Computed values

We ran PET-OMat-S (machine-learned potential) on Ag3AuAl4 [P4/mmm, no. 123] and found that its lowest Γ-point phonon frequency excluding acoustic modes (imaginary reported as negative) is 38.54 cm⁻¹. In experiments on FeS2 (pyrite, Pa-3) at ambient pressure, the thermal conductivity is 38.9 W/(m K) (single crystal, 295 K). We ran PBEsol on pyrite iron disulphide (under 10 GPa) and found that its lowest Γ-point phonon frequency excluding acoustic modes (imaginary reported as negative) is 233.8 cm⁻¹, its directionally averaged lattice thermal conductivity κ_L at 300 K is 71.56 W/m-K and its isotopically pure lattice thermal conductivity κ_pure at 300 K, averaged over x, y and z is 78.61 W/m-K. We ran PBEsol on Nb3Co2Cu [P-3m1] (+2% uniaxial strain along [11-20]) and found that its lowest Γ-point phonon frequency excluding acoustic modes (imaginary reported as negative) is 104.9 cm⁻¹. When MgZn2O3 [I4/mmm, no. 139] (under 1.5 GPa) is calculated with PBEsol, the lowest Γ-point phonon frequency excluding acoustic modes (imaginary reported as negative) is 124.9 cm⁻¹, the directionally averaged lattice thermal conductivity κ_L at 300 K is 13.75 W/m-K, the lattice thermal conductivity perpendicular to the c axis at 300 K is 14.96 W/m-K and the isotopically pure lattice thermal conductivity κ_pure at 300 K, averaged over x, y and z is 13.95 W/m-K. When Li4CuNCl2 [Immm, no. 71] is calculated with r2SCAN, the lowest Γ-point phonon frequency excluding acoustic modes (imaginary reported as negative) is 103.9 cm⁻¹. When Co4Ni [Immm, no. 71] ((100) plane strained biaxially by -1.2%) is calculated with PET-OMat-S (machine-learned potential), the lowest Γ-point phonon frequency excluding acoustic modes (imaginary reported as negative) is 120.7 cm⁻¹. When WMoIrCu [Pmmm, no. 47] is calculated with PBEsol, the lowest Γ-point phonon frequency excluding acoustic modes (imaginary reported as negative) is 120.0 cm⁻¹. We ran HSE06 on YPtAuAg [I-4m2] and found that its lowest Γ-point phonon frequency excluding acoustic modes (imaginary reported as negative) is 89.75 cm⁻¹.